First-principles data

1. hBN with C on B(0,0) B(1,1) B(2,1) N(0,0) N(1,0) N(2,0) at (+2, 0)% strain: r²SCAN Berry phase and orbital centroids change in permanent dipole moment Δμ 1.73 D